DFT results

* orthorhombic Y2Ni2Cu (Immm, no. 71), (112) surface plane, nonmagnetic calculation: r²SCAN surface energy per unit area 1.35 J m-2
* KSbO3 (Fd-3m), (111) surface: r2SCAN+rVV10 (remark: may be polar) surface energy per unit area 1.45 J m-2
* monoclinic Ba2Cu2Cd2S5 (C2/m, no. 12), (10-1) surface plane: r²SCAN surface energy per unit area 0.42 J m-2
* trigonal CuHf6N4 (P-3m1, no. 164), (01-14) surface plane: r²SCAN surface energy per unit area 1.60 J m-2